{"compound": "Ag2CaSrAs2", "space_group": "No. 164", "method": "DFT-r2SCAN", "lattice parameter along the a axis [Å]": 4.499, "c [Å]": 8.063}
{"compound": "fcc Fe", "system": "point defect Sb_{Fe}, 1 of 27 replaced", "method": "DFT-r2SCAN", "lattice parameter along the a axis [Å]": 3.676, "average bond length at the dopant site (12 nearest neighbors) [Å]": 2.637, "ΔV/V (per-atom volumes) [%]": 1.862}
{"compound": "Y2Rh5P2", "space_group": "P4/mmm", "system": "Te substituting for P, 1 in 8", "method": "DFT-r2SCAN", "lattice parameter along the a axis [Å]": 4.131, "c [Å]": 8.709, "average bond length at the dopant site (5 nearest neighbors) [Å]": 2.615, "ΔV/V (per-atom volumes) [%]": 3.002}
{"compound": "Sc6S5", "space_group": "No. 12", "method": "DFT-r2SCAN", "lattice parameter along the a axis [Å]": 6.313, "length of lattice vector b [Å]": 10.91, "c [Å]": 6.321, "density [g/cm3]": 3.478, "mean nearest-neighbour (NN) spacing [Å]": 2.541, "∠(a, c) of the conventional cell [deg]": 109.5}